Relaxed structures from a DFT study of S on O's site next to Ti on Hf's site in HfO2 (P21/c)

They can include metastable forms and reference structures, such as a clean host or a free molecule. Learned potentials proposed many of the starting structures, and made any amorphous part.

A periodic cell (Hf47O95STi), relaxed in r2SCAN:
144
Lattice="-4.2421 10.3633 -5.2226 4.2421 10.3633 5.2226 11.0983 -5.1817 -5.2226" pbc="T T T"
Hf 7.701 7.551 -8.944
O 6.015 6.676 -8.145
O 6.673 9.156 -7.725
S 6.912 4.157 -7.645
O 8.541 1.68 -7.076
O 3.379 6.915 -7.024
O 8.408 6.919 -6.929
Hf 5.123 7.981 -6.773
Hf 5.045 2.814 -6.681
Hf -0.023 7.991 -6.742
Hf 7.316 0.236 -6.327
Hf 2.203 5.418 -6.309
Hf 2.203 10.573 -6.303
Hf 7.308 10.59 -6.308
O 9.026 -0.871 -6.03
O 3.896 4.315 -6
O 9.067 4.376 -5.951
Ti 7.563 5.61 -5.996
O -1.18 9.514 -6.043
O 3.92 9.503 -6.025
O 9.029 9.49 -6.021
O 10.873 -3.859 -5.403
O 5.875 6.506 -5.351
O 10.87 11.657 -5.366
O 5.733 1.317 -5.343
O 10.857 1.34 -5.344
O 0.627 6.515 -5.332
O 10.847 6.518 -5.315
O 0.626 11.696 -5.324
O 5.747 11.706 -5.33
O 1.121 9.027 -5.106
O 6.231 9.036 -5.104
O 6.185 3.815 -5.004
O 8.064 0.916 -4.447
O 2.955 6.076 -4.421
O -2.19 11.221 -4.395
O 2.927 11.218 -4.397
O 8.061 11.236 -4.403
O 8.114 6.055 -4.264
Hf 9.712 15.42 -4.226
Hf 9.758 -0.201 -4.133
Hf 9.853 4.929 -4.071
Hf 4.677 4.959 -4.118
Hf -0.46 10.149 -4.134
Hf 4.653 10.151 -4.142
Hf 9.775 10.151 -4.133
Hf 12.043 12.652 -3.798
Hf 6.876 2.382 -3.683
Hf 12.002 2.358 -3.698
Hf 1.765 7.561 -3.697
Hf 6.852 7.607 -3.657
Hf 11.996 7.564 -3.695
Hf 1.762 12.73 -3.695
Hf 6.897 12.757 -3.701
O -1.559 8.568 -3.475
O 8.525 -1.627 -3.392
O 3.484 3.473 -3.4
O 8.61 3.461 -3.397
O 3.488 8.64 -3.411
O 8.596 8.643 -3.414
O -1.647 13.805 -3.377
O 3.492 13.8 -3.438
O 8.611 13.845 -3.419
O 5.305 1.263 -2.721
O 10.411 1.279 -2.723
O 0.204 6.431 -2.722
O 10.425 6.444 -2.7
O 5.304 6.45 -2.728
O 0.17 11.62 -2.707
O 5.307 11.621 -2.73
O 10.441 11.632 -2.749
O 5.297 16.814 -2.715
O 5.777 -1.246 -2.492
O 0.691 3.925 -2.499
O 10.93 3.922 -2.488
O 0.685 9.114 -2.484
O 5.798 9.111 -2.501
O 10.911 9.113 -2.504
O 0.678 14.273 -2.492
O 5.8 14.301 -2.503
O 5.789 3.937 -2.447
O 2.506 1.722 -1.801
O 7.614 1.732 -1.774
O 12.733 1.723 -1.794
O 2.503 6.904 -1.789
O 12.727 6.92 -1.8
O 7.586 6.95 -1.753
O 2.495 12.095 -1.792
O 7.595 12.098 -1.798
O 2.486 17.292 -1.786
Hf -0.892 2.815 -1.539
Hf 4.226 2.808 -1.508
Hf 9.332 2.807 -1.508
Hf -0.896 7.991 -1.532
Hf 4.216 7.988 -1.516
Hf 9.329 8.006 -1.508
Hf -0.875 13.184 -1.503
Hf 4.238 13.161 -1.537
Hf 1.333 0.204 -1.106
Hf 1.324 5.398 -1.087
Hf 6.439 5.405 -1.07
Hf 11.522 5.421 -1.095
Hf 1.325 10.583 -1.083
Hf 6.43 10.583 -1.089
Hf 1.349 15.738 -1.119
O 13.255 4.338 -0.858
O 3.035 4.301 -0.789
O 8.169 4.337 -0.809
O 3.053 9.509 -0.817
O 8.161 9.521 -0.815
O 3.081 14.678 -0.841
O 4.857 6.513 -0.11
O 9.94 6.533 -0.107
O 4.867 11.696 -0.118
O 0.239 19.349 0.04
O 0.231 3.836 0.112
O 5.351 3.844 0.136
O 10.476 3.86 0.111
O 0.276 9.019 0.126
O 5.363 9.027 0.1
O 10.468 9.042 0.11
O 0.255 14.202 0.103
O 5.379 14.204 0.11
O 2.056 6.026 0.82
O 7.16 6.023 0.846
O 12.232 6.083 0.785
O 2.056 11.217 0.825
O 7.181 11.236 0.808
O 2.098 16.341 0.778
Hf 3.773 4.945 1.1
Hf 8.902 4.971 1.096
Hf 3.79 10.149 1.082
Hf 8.899 10.156 1.09
Hf 3.83 15.312 1.079
Hf 5.999 7.558 1.517
Hf 11.096 7.595 1.538
Hf 6.014 12.737 1.527
O 2.629 8.619 1.784
O 7.728 8.631 1.789
O 2.629 13.811 1.781
O 4.435 6.427 2.49
O 4.441 11.62 2.477
O 4.932 9.11 2.694
Hf 3.361 7.988 3.686

A periodic cell (Hf47O95STi, charge -1, net moment 1 μB), relaxed in r2SCAN:
144
Lattice="-4.2421 10.3633 -5.2226 4.2421 10.3633 5.2226 11.0983 -5.1817 -5.2226" pbc="T T T"
Hf 7.709 7.577 -8.984
O 6.007 6.586 -8.177
O 6.641 9.193 -7.773
O 6.628 3.937 -7.677
O 8.479 1.721 -7.011
O 3.374 6.905 -7.009
Hf 5.178 7.91 -6.767
Hf 5.067 2.801 -6.739
Hf -0.016 7.998 -6.743
S 8.191 7.065 -6.59
Hf 7.296 0.206 -6.313
Hf 2.196 5.403 -6.311
Hf 2.218 10.537 -6.287
Hf 7.333 10.579 -6.327
O 9.171 9.67 -6.098
O 9.027 -0.868 -6.038
O 3.881 4.3 -6.021
Ti 7.276 5.039 -6.002
O -1.191 9.502 -6.016
O 3.933 9.461 -6.034
O 9.001 4.236 -5.948
O 10.869 -3.846 -5.408
O 5.721 1.284 -5.341
O 10.85 1.336 -5.331
O 5.687 6.401 -5.319
O 0.616 6.527 -5.333
O 10.881 6.528 -5.305
O 0.631 11.688 -5.319
O 5.749 11.678 -5.337
O 10.868 11.74 -5.309
O 1.111 9.027 -5.096
O 6.241 9.002 -5.133
O 6.109 3.711 -5.032
O 8.021 0.843 -4.402
O 2.893 6.021 -4.382
O -2.184 11.244 -4.394
O 2.937 11.192 -4.386
O 8.032 11.196 -4.384
Hf 4.678 10.11 -4.153
Hf 9.752 -0.208 -4.126
Hf 9.756 4.938 -4.08
Hf 4.631 4.964 -4.11
O 7.933 5.792 -4.118
Hf -0.468 10.164 -4.119
Hf 9.771 10.162 -4.138
Hf 9.767 15.352 -4.115
Hf 6.905 7.491 -3.76
Hf 6.864 2.327 -3.654
Hf 11.989 2.381 -3.697
Hf 11.989 7.548 -3.686
Hf 1.756 7.56 -3.691
Hf 1.782 12.729 -3.713
Hf 6.866 12.733 -3.701
Hf 11.969 12.773 -3.667
O 8.634 8.578 -3.491
O 3.508 13.792 -3.451
O 8.555 -1.689 -3.411
O 8.631 3.348 -3.411
O 3.469 3.437 -3.399
O 3.485 8.617 -3.424
O -1.638 8.658 -3.392
O -1.593 13.797 -3.405
O 8.583 13.816 -3.428
O 5.293 1.234 -2.707
O 10.419 1.283 -2.721
O 0.185 6.444 -2.716
O 5.286 6.435 -2.713
O 10.412 6.437 -2.709
O 0.19 11.646 -2.702
O 5.291 11.611 -2.732
O 10.406 11.619 -2.718
O 5.292 16.801 -2.719
O 5.785 -1.263 -2.493
O 0.684 3.936 -2.504
O 5.784 3.917 -2.468
O 10.905 3.936 -2.496
O 0.677 9.122 -2.49
O 5.806 9.096 -2.527
O 10.907 9.107 -2.506
O 0.762 14.342 -2.518
O 5.793 14.292 -2.503
O 2.495 1.722 -1.793
O 12.702 1.784 -1.775
O 2.493 6.921 -1.779
O 12.723 6.916 -1.798
O 7.566 6.976 -1.756
O 2.486 12.116 -1.782
O 7.589 12.09 -1.802
O 2.499 17.3 -1.801
O 7.6 1.718 -1.747
Hf -0.891 2.817 -1.541
Hf 4.223 2.799 -1.507
Hf 9.338 2.788 -1.511
Hf -0.887 7.982 -1.512
Hf 4.24 7.982 -1.534
Hf 9.321 7.982 -1.529
Hf 4.225 13.174 -1.527
Hf -0.735 13.255 -1.493
Hf 1.324 0.217 -1.096
Hf 1.326 5.402 -1.084
Hf 6.444 5.403 -1.099
Hf 11.546 5.403 -1.08
Hf 1.332 10.579 -1.072
Hf 6.43 10.569 -1.109
Hf 1.346 15.813 -1.074
O 3.043 4.317 -0.801
O 8.174 4.339 -0.836
O 13.281 4.344 -0.821
O 3.063 9.51 -0.825
O 8.17 9.52 -0.843
O 3.064 14.712 -0.827
O 4.861 6.513 -0.107
O 9.952 6.513 -0.117
O 4.866 11.694 -0.13
O 5.357 3.839 0.115
O 10.467 3.836 0.108
O 0.234 3.861 0.09
O 0.258 9.028 0.113
O 5.367 9.021 0.1
O 10.462 9.008 0.108
O 0.301 14.232 0.121
O 5.349 14.203 0.111
O 0.249 19.417 0.127
O 2.053 6.034 0.833
O 7.162 6.023 0.829
O 12.242 6.025 0.808
O 2.077 11.221 0.826
O 7.168 11.215 0.807
O 2.076 16.443 0.822
Hf 3.787 4.961 1.097
Hf 8.904 4.972 1.083
Hf 3.796 10.145 1.08
Hf 8.897 10.143 1.076
Hf 3.788 15.338 1.084
Hf 5.999 7.552 1.516
Hf 11.124 7.56 1.537
Hf 6.004 12.732 1.516
O 2.623 8.634 1.792
O 7.723 8.63 1.788
O 2.616 13.82 1.784
O 4.421 6.455 2.511
O 4.436 11.623 2.47
O 4.928 9.113 2.722
Hf 3.348 8.009 3.711

A periodic cell (Hf47O95STi, charge -2, net moment 2 μB), relaxed in r2SCAN:
144
Lattice="-4.2421 10.3633 -5.2226 4.2421 10.3633 5.2226 11.0983 -5.1817 -5.2226" pbc="T T T"
Hf 7.798 7.619 -8.918
O 6.158 6.398 -7.95
O 6.63 9.184 -7.77
O 6.634 3.873 -7.72
O 8.475 1.722 -7.007
O 3.377 6.916 -7.005
Hf 5.053 2.756 -6.758
Hf 5.149 7.971 -6.755
Hf -0.03 7.996 -6.738
S 8.325 7.271 -6.482
Hf 7.3 0.198 -6.321
Hf 2.204 5.402 -6.309
Hf 2.205 10.569 -6.293
Hf 7.38 10.587 -6.316
Hf 7.175 5.226 -6.235
O 3.924 9.484 -6.056
O 9.197 9.785 -6.119
O 9.038 -0.862 -6.042
O 3.924 4.317 -6.043
O 8.992 4.306 -6.021
O -1.191 9.517 -6.022
O 10.854 -3.828 -5.331
O 5.727 1.303 -5.342
O 10.842 1.331 -5.338
O 0.633 6.533 -5.335
O 5.645 6.466 -5.303
O 0.62 11.699 -5.331
O 5.74 11.705 -5.34
O 10.887 11.76 -5.316
O 10.904 6.472 -5.25
O 6.165 3.766 -5.086
O 1.116 9.036 -5.097
O 6.211 9.034 -5.121
O 8.014 0.813 -4.392
O 2.901 6.014 -4.376
O 2.94 11.209 -4.415
O 8.019 11.201 -4.369
O -2.189 11.225 -4.347
O 7.879 5.782 -4.166
Hf 4.665 10.139 -4.151
Hf 9.778 10.134 -4.189
Hf 9.772 -0.204 -4.135
Hf 4.634 4.964 -4.103
Hf 9.753 4.989 -4.126
Hf -0.442 10.168 -4.1
Hf 9.768 15.334 -4.134
Hf 6.906 7.521 -3.752
Hf 6.887 2.347 -3.678
Hf 11.987 2.395 -3.707
Hf 1.754 7.565 -3.688
Hf 11.977 7.562 -3.716
Hf 1.757 12.75 -3.693
Hf 6.853 12.735 -3.718
Hf 11.996 12.73 -3.699
O 8.649 3.344 -3.457
O 8.623 8.591 -3.477
O -1.554 13.806 -3.475
O 3.549 13.778 -3.471
O 8.61 -1.753 -3.436
O 3.484 3.426 -3.421
O -1.63 8.647 -3.407
O 3.488 8.623 -3.434
O 8.592 13.796 -3.446
O 5.301 1.243 -2.715
O 10.426 1.283 -2.735
O 0.19 6.439 -2.716
O 5.286 6.435 -2.711
O 10.39 6.452 -2.698
O 0.239 11.606 -2.72
O 5.304 11.607 -2.729
O 10.412 11.6 -2.73
O 5.3 16.798 -2.719
O 0.888 14.384 -2.615
O 5.792 -1.262 -2.492
O 0.697 3.931 -2.494
O 5.798 3.92 -2.507
O 10.902 3.966 -2.516
O 0.679 9.105 -2.486
O 5.802 9.099 -2.515
O 10.907 9.093 -2.489
O 5.818 14.298 -2.504
O 2.491 1.741 -1.767
O 7.604 1.737 -1.772
O 12.673 1.85 -1.766
O 2.494 6.931 -1.783
O 12.723 6.921 -1.8
O 7.576 6.979 -1.768
O 2.536 12.105 -1.805
O 7.578 12.097 -1.792
O 2.496 17.292 -1.8
Hf -0.887 2.811 -1.528
Hf 4.231 2.81 -1.513
Hf 9.352 2.799 -1.536
Hf -0.894 7.998 -1.512
Hf 4.23 7.998 -1.527
Hf 9.33 7.989 -1.528
Hf 4.234 13.178 -1.535
Ti -0.635 13.316 -1.534
Hf 1.321 0.225 -1.065
Hf 1.333 5.407 -1.082
Hf 6.447 5.408 -1.11
Hf 11.549 5.414 -1.092
Hf 1.309 10.632 -1.077
Hf 6.427 10.563 -1.096
Hf 1.313 15.753 -1.093
O 8.19 4.354 -0.859
O 3.07 4.352 -0.838
O 13.296 4.368 -0.83
O 3.06 9.515 -0.82
O 8.176 9.53 -0.833
O 3.088 14.71 -0.83
O 4.877 6.528 -0.109
O 9.977 6.526 -0.106
O 4.882 11.704 -0.117
O 5.375 3.843 0.062
O 0.258 3.861 0.106
O 10.482 3.851 0.097
O 0.236 9.017 0.101
O 5.375 9.03 0.108
O 10.468 9.018 0.118
O 5.377 14.207 0.115
O 0.254 19.42 0.127
O 0.369 14.283 0.166
O 2.057 6.047 0.833
O 7.175 6.031 0.815
O 12.274 6.033 0.823
O 7.173 11.214 0.825
O 2.123 11.264 0.811
O 2.104 16.438 0.817
Hf 3.813 4.964 1.094
Hf 8.905 4.967 1.077
Hf 8.901 10.145 1.088
Hf 3.793 10.154 1.078
Hf 3.793 15.329 1.083
Hf 6.001 7.549 1.528
Hf 11.121 7.558 1.538
Hf 6 12.733 1.529
O 2.624 8.648 1.786
O 7.731 8.628 1.789
O 2.638 13.817 1.795
O 4.403 6.476 2.505
O 4.439 11.623 2.505
O 4.937 9.125 2.73
Hf 3.356 8.008 3.703
